First-principles data

Formula & Method & Remark & Result \\
\hline
Ibam SiSe2(010) on F-43m InP(100) & r²SCAN+rVV10 with HSE06 band edges & - & VBO (SiSe$_2$ relative to InP) -1.86 eV; CBO (SiSe$_2$ relative to InP) -0.58 eV \\
chalcopyrite CuInTe$_2$(103) grown on tetragonal CuGaTe$_2$(103), coincidence cell 2 & HSE06 & not checked against measurements & VBO (CuInTe$_2$ relative to CuGaTe$_2$) -0.03 eV; CBO (CuInTe$_2$ relative to CuGaTe$_2$) -0.41 eV \\